Crystal; Space group; System; Theory; Remark; E − E(most stable step site) [eV]
Pt; Fm-3m; adsorbed atomic H on the (111) surface, unreconstructed, with the B step (close-packed, with a triangular microfacet), on the vicinal (332) surface with terraces 12.8 Å wide, one H per 8.3 Å of step, with H at the step, bonded to 1 Pt of the step's edge and 2 Pt of the step's foot; PBEsol; "not checked against measurements; on a coarse k-mesh; may be a saddle"; 0.29